Computed values

1. ordered Sn₀.₅Ge₀.₅C (space group Cmmm): r2SCAN+D3(BJ) atomic volume 14.5 Å3/atom
2. Hf₂TaMo₃ (space group Cmm2): r2SCAN+SOC atomic volume 17.8 Å3/atom
3. NaC2S2 (space group C2/m): r2SCAN meta-GGA atomic volume 22.0 Å3/atom
4. PdAuO₂ (space group P6₃/mmc): DFT (PBEsol) atomic volume 14.1 Å3/atom
5. CuGa₃Bi₂Te₂ (space group P4̄m2): PET-MAD-S 1.6 (machine-learned potential) atomic volume 29.8 Å3/atom
6. ordered CdS₀.₂₅Se₀.₇₅ (space group Pmmm): SevenNet-0 (machine-learned potential) atomic volume 23.1 Å3/atom
7. NaAlHfO₄ (space group I4̄): HSEsol atomic volume 16.0 Å3/atom
8. BeHg3TeS3 (space group R3m): PBEsol+D3 atomic volume 23.4 Å3/atom